Simulation summary

- Lu₈O₈H₃F₅ (R3m, rhombohedral): SevenNet-l3i5 (machine-learned potential) polycrystalline transverse sound velocity 2.521 km/s, elastic Debye temperature θ_D 363.7 K
- W₄Mn₃Cr₅Ge₂Si₂ (Fmm2, orthorhombic): MACE-MPA-0 (machine-learned potential) polycrystalline transverse sound velocity 2.705 km/s, elastic Debye temperature θ_D 382.7 K
- Ta₁₀Nb₂Ru₃ (Cm, monoclinic): MACE-MPA-0 (machine-learned potential) polycrystalline transverse sound velocity 2.386 km/s, elastic Debye temperature θ_D 309.8 K
- Na₃Li₃Zn₂NiO₆ (P31m, trigonal): MACE-MPA-0 (machine-learned potential) polycrystalline transverse sound velocity 3.284 km/s, elastic Debye temperature θ_D 485.5 K
- ordered Cd₀.₈Zn₀.₂S₀.₂Te₀.₅Se₀.₃ (C2, monoclinic): Stillinger-Weber (force field) polycrystalline transverse sound velocity 2.165 km/s, elastic Debye temperature θ_D 233.9 K
- CsRbHOCl (Cm, monoclinic): PBEsol polycrystalline transverse sound velocity 1.380 km/s, elastic Debye temperature θ_D 155.5 K
- ordered Mg₀.₅Zn₀.₅Pt₃ (Fm3̄m, cubic): PET-OMat-S (machine-learned potential) polycrystalline transverse sound velocity 1.943 km/s, elastic Debye temperature θ_D 261.7 K
- Pd₇CuAu (Cm, monoclinic): EAM (force field) polycrystalline transverse sound velocity 1.907 km/s, elastic Debye temperature θ_D 261.9 K